DFT results

At the r²SCAN with HSE06 band edges level, a vanadium-for-Ge substitution in α-quartz GeO2 (remark: such peaks were too low in GaN; this method missed its lab check on levels) shows a luminescence band maximum for radiative capture of a hole by the defect with charge 0 of 2.67 eV.
At the r²SCAN with HSE06 band edges level, a Na-for-Ta substitution (NaTa) in orthorhombic Ta3N5 (Wyckoff position 4c, coordinated by 6 N at an average distance of 2.08 Å) (remark: a charge may not be stable; such peaks were too low in GaN) shows a luminescence band maximum for radiative capture of a hole by the defect with charge -1 of 0.72 eV.
At the r²SCAN with HSE06 band edges level, W on In's site in InAlP2 (P-4m2) (remark: such peaks were too low in GaN) shows a luminescence band maximum for radiative capture of a hole by the defect with charge 0 of 1.32 eV.
At the r²SCAN with HSE06 band edges level, a Nb-for-Zr substitution (NbZr) in zircon (ZrSiO4) (remark: such peaks were too low in GaN; this method missed its lab check on levels) shows a luminescence band maximum for radiative capture of a hole by the defect with charge 0 of 3.21 eV.
At the r²SCAN with HSE06 band edges level, a Cr-for-Ga substitution (CrGa) in Ga3AlP4 (P-43m, no. 215) (atomically ordered alloy) (remark: such peaks were too low in GaN; this method missed its lab check on levels) shows a luminescence band maximum for radiative capture of a hole by the defect with charge -1 of 1.03 eV.
At the r²SCAN with HSE06 band edges level, Bi on P's site in InAl3P4 (P-43m) (an ordered alloy) (remark: such peaks were too low in GaN) shows a peak photon energy emitted if electron capture by the +1 charge state is radiative of 1.76 eV.
According to r²SCAN+rVV10 with HSE06 band edges, Fe at an interstitial site (Fe_i) in CdI2-type HfS2 (remark: a lower state may be missing; such peaks were too low in GaN) has a luminescence band maximum for radiative capture of a hole by the defect with charge +1 of 0.85 eV.
According to r²SCAN+rVV10 with HSE06 band edges, a C-for-Mg substitution (CMg) in Mg3CdTe4 (P-43m, no. 215) (atomically ordered alloy) (remark: such peaks were too low in GaN) has a peak photon energy emitted if electron capture by the +1 charge state is radiative of 1.36 eV.